tetragonal In2PSb in P-4m2, No. 115 was studied in DFT (LDA) (remark: without LO-TO splitting), where its highest-frequency Γ mode without LO–TO splitting equals 286 cm⁻¹.

trigonal GaInSc2Se6 in P-3m1, No. 164 was studied in SevenNet-l3i5 (machine-learned potential) (remark: without LO-TO splitting), where its highest-frequency Γ mode without LO–TO splitting equals 271 cm⁻¹.

Within MACE-MPA-0 (machine-learned potential), tetragonal Ga3AsSb2 in I-4m2, No. 119 (remark: without LO-TO splitting) is found to have a highest-frequency Γ mode without LO–TO splitting of 223 cm⁻¹.

Within DFT-PBE, c-zirconia (remark: without LO-TO splitting) is found to have a highest-frequency Γ mode without LO–TO splitting of 550 cm⁻¹. As measured, ZrO2 (monoclinic, P21/c) has a highest zone-centre phonon of 757 cm⁻¹ (highest Raman-active mode, Raman spectroscopy).